DFT results

When a vanadium substitutional in hcp cobalt is calculated with DFT-PBEsol, the on-site magnetic moment of the solute is -1.0 Bohr magnetons and the change in total magnetic moment due to the defect is -5.4 Bohr magnetons.
When the Σ13 (510)[001] symmetric tilt grain boundary in fcc Al is calculated with DFT-r2SCAN, the r$_{void}$,max (void center to nearest nucleus) is 2.31 Å.
When a Si atom (in ClSi; bonded to Cl, and to 4 W of the surface) of reacted Si2Cl6 (split into ClSi (on W), Cl2Si (on W) and 3 × Cl (on W)) on clean W(110) (0.88 nm⁻² coverage) is calculated with r²SCAN on r²SCAN+rVV10 geometries (remark: other products may be lower), the net Bader charge of the silicon atom in the ground state is 0.50 e, the Si Bader charge (core-hole state, incl. hole charge) is -0.15 e and the adsorbate Bader electron gain in the core-hole state (overstates charge transfer) is 1.41.
When IrCl$_2$* → IrCl* + Cl* on Ir(111) is calculated with harmonic transition-state theory on RPBE//rev-vdW-DF2, the log10 k$_b$ (s⁻¹ per site, unit coverages) at 300 °C is 10.0.
When O vacancy with added H near the amorphous Al$_2$O$_3$/amorphous InGa$_3$Zn$_2$O$_8$ interface (a-Al$_2$O$_3$ side of interface 1, d = 1.2 Å) is calculated with DFT-HSE06 (remark: one site in one model; a nearby site is lower; a lower state of another sort isn't counted; includes a wider rearrangement of the stack; a lower structure may be missing; not checked against measurements), the detachment energy of hydrogen as a free atom when the Fermi level lies at the conduction band edge of amorphous InGa$_3$Zn$_2$O$_8$ is 2.73 eV.
We ran harmonic transition-state theory on optB88-vdW//rev-vdW-DF2 on the reaction Hf(N(CH3)2)2N* → Hf(N(CH3)2)2* + N* on Hf/N-terminated HfN(100) (remark: the same calculation in rev-vdW-DF2 missed its lab check on barriers; the program warned about an electronic state) and found that its log10 of the rate constant of the forward reaction in s⁻¹ at 200 °C is -19.0, its log10 of the rate constant of the forward reaction in s⁻¹ at 300 °C is -13.3, its log10 of the rate constant of the forward reaction in s⁻¹ at 400 °C is -9.3 and its log10 k$_b$ (s⁻¹ per site, unit coverages) at 300 °C is 7.9.
When the reaction GaCl3(g) → GaCl2* + Cl* (dissociative adsorption; GaCl2 goes to the Ga atom and Cl to the As atom) at a threefold atom at the trench's edge and the dimer atom that it bears (bare Ga and bare As) on clean GaAs(001)-β2(2×4) (2.55 nm² cell) is calculated with HSE06-D3(BJ)//r²SCAN+rVV10 (remark: r2SCAN+rVV10 missed its lab check on barriers; one fragment hasn't reached its own site), the E$_a$ (relative to the adsorbed state) is 1.87 eV and the transition state energy with respect to the isolated reactants is 0.01 eV.
We ran harmonic transition-state theory on RPBE//rev-vdW-DF2 on the reaction of TiBr$_2$* with H* to form TiBr* and HBr* on Si-terminated C49-TiSi$_2$(021) (cell with a < c < b) and found that its log10(k$_f$/s⁻¹) at 200 °C, per site at unit coverages is -0.8, its log10(k$_f$/s⁻¹) at 300 °C, per site at unit coverages is 1.7, its log10(k$_f$/s⁻¹) at 400 °C, per site at unit coverages is 3.4 and its log10 k$_b$ (s⁻¹ per site, unit coverages) at 300 °C is 10.1.